DFT results

When the reaction Ti(CH3CH(CH2)CH3)CpCl2* + H* → TiCpCl2* + CH3CH(CH3)CH3* on Al-terminated Al3Ti(110) is calculated with harmonic transition-state theory on r2SCAN+rVV10//rev-vdW-DF2 (remark: the same calculation in rev-vdW-DF2 missed its lab check on barriers; may include the slab's own magnetism), the log10 of the site-normalized backward rate constant in s⁻¹ at unit coverages, 300 °C is -8.5.
We ran RPBE//rev-vdW-DF2 on the decomposition of adsorbed CNH$_{2}$ to adsorbed NH$_{2}$ and adsorbed atomic carbon over the Ni-terminated (100) surface of δ-Ni$_{2}$Si (lattice constants b < a < c) (remark: not checked against measurements) and found that its ΔE of reaction with adsorbates at infinite separation is -0.03 eV.
When a Mn dopant on a Ga site (MnGa) in β-Ga$_{2}$O$_{3}$ [C2/m, monoclinic] (charge 0, spin 2, on the Ga site with 6 O at a mean 2.00 Å, about C1 symmetry, nucleus: Ga with 4 O at 1.83 to 1.87 Å, 3.28 Å from the atom with the most spin, mean of 2 alike) is calculated with HSE (remark: the isotropic part lacks core polarization), the smallest-magnitude principal value of the ⁶⁹Ga hyperfine tensor is 5.83 MHz, the middle principal value of A(⁶⁹Ga) by magnitude is 5.89 MHz and the gallium-69 hyperfine parameter along the principal axis of strongest coupling is 7.99 MHz.
We ran B3LYP-D4/C-PCM on the third transition state in the aqueous cleavage of the Si-F bond of Si(OSiH3)3-F (a cluster model of fluorinated SiO2) by water (helped by NH4⁺) (3 further explicit waters, etchant at 1 mol/L, associative path; at this point: Si-F breaks) and found that its Si-F bond distance (bond to the leaving group) is 2.277 Å and its unsigned wavenumber of the imaginary mode is 90 cm^-1.